Crystal & Space group & System & Method & Remark & net magnetization [μB/atom] \\
\hline
Ti2Hf2VN5 & I4mm & - & LAK & - & 0.18 \\
MnPd2Cu & Fm-3m, #225 & - & MS2 & - & 1.14 \\
CsNiCl3 & R-3m & - & WC & - & 0.40 \\
Cr3Hf2ZrN6 & Amm2, #38 & - & DFT-PBE & - & 0.65 \\
HfFe6Ga6 & Immm, #71 & -1.5% (001) biaxial strain & DFT (LDA) & - & 0.69 \\
KNiCrF6 & Imma & - & PBE+U & - & 0.00 \\
CoNiAl2 & P4/mmm, #123 & under biaxial strain of +3% in the (001) plane, other dimensions fixed & DFT (LDA) & - & 0.06 \\
ordered FeSe0.5Te0.5 & P3m1, #156 & - & rSCAN & - & 0.00 \\
TiV3O8 & Immm, #71 & - & DFT-HSE06 & - & 0.25 \\
Mn3CuZn4 & Cmmm, #65 & - & DFT (LDA) & - & 0.95 \\
ScBi2FeO6 & R3 & +1.5% biaxial strain in the (0001) plane & PBEsol+U & not the ground state & 0.50 \\
VSn2S6 & P-3m1, #164 & - & DFT-PBE & - & 0.11 \\